Calculated properties

Q: What does r2SCAN ΔSCF on r2SCAN+rVV10 geometries give for a surface Ir atom (bonded to 9 Ir, and to O of the adsorbate; 1.2 Å below the adsorbate-free surface's top heavy atom) beside intact adsorbed OH on Ir(111), with a quarter layer of O in fcc hollows (2×2) (coverage 0.98 per nm²)?
A: The core-level Ir 4f7/2 binding energy (from the Fermi level, calibrated to one measured line) is 60.78 eV, the core-level Ir 4f7/2 binding-energy shift (relative to the substrate's own line) is -0.02 eV, the initial-state part of the Ir 4f7/2 shift (relative to the substrate's own line) is -0.05 eV and the final-state (screening) part of the Ir 4f7/2 shift (relative to the substrate's own line) is 0.03 eV.